Computed values

Calculations on a free-standing (101) film of 8 cation layers cut from polar orthorhombic (Pca21) HfO2 (polar axis c, 1×2 cell, with 1 × (OH⁻ added on the positive face and H⁺ added on the negative face) per 73 Å² cell) with r²SCAN on r²SCAN+rVV10 geometries (remark: not checked against measurements; includes the effect of the field from its faces' net charge) yield a slab energy in excess of the bulk crystal and free H2O at 0 K, divided by the total area of both surfaces of 1.670 J/m2, an E − E_ref (ref.: bulk monoclinic P21/c with isolated H2O at 0 K) of 536.0 meV per cation and an energy of reaction of the pristine film with H2O, per charge pair formed on its faces (negative if exothermic) of -3.889 eV.
Calculations on the reaction Al(NMe3)* + NMe3(g) → Al(NMe3)2* at the added Al atom (originally bonded to 5 F) on AlF3/α-AlF3(01-12) with one AlF3 unit added (surface area of 1.92 nm² per cell) with r²SCAN+rVV10 (remark: not checked against measurements; a state may be metastable) yield a ligand uptake energy (negative = exothermic) of -1.09 eV.